DFT results

Formula, Method, Remark, Total thermal conductivity (600 K) [W/(m K)]
amorphous TaTiNi (atomic ratio Ta:Ti:Ni = 48:31:21), r²SCAN, a learned potential made the glass; this method failed its lab check, 10.1